Simulation summary

## VN(110) surface [F-43m], slab thickness = 7.7 Å
GGA-PBE results
surface energy γ: 1.5 J m-2

## SrPdPtAs2(110) surface [P4/nmm], slab thickness = 4.4 Å
GGA-PBE results
remark: doubtful: it includes the strain energy of another functional's geometry
surface energy γ: 0.6 J m-2

## VNiSi [F-43m]
GGA-PBE results
remark: without LO-TO splitting
highest Γ-point phonon frequency: 322 cm-1

## KRb2Bi [F-43m]
r²SCAN results
E_form: -0.5 eV atom⁻¹